Computed values

## low-density amorphous InGaZnO₄ (5.53 g/cm³), O atom (bonded to 1 In, 1 Ga and 1 Zn; 3.37 Å from the defect) at interstitial H (charge +1; as a hydroxyl; nearest metals Ga at 2.3 Å, In at 2.8 Å, In at 2.9 Å, In at 3.2 Å and In at 3.3 Å)
r²SCAN results
remark: not checked against measurements; a learned potential made the glass; without the cell's charged background, about 0.2 eV higher per unit of positive charge; with the core hole its sign may differ
initial-state ΔBE(O 1s) vs. the O mean in the defect-free film: -0.15 eV
initial-state chemical shift of the O 1s XPS binding energy from the same atom's defect-free value: 0.06 eV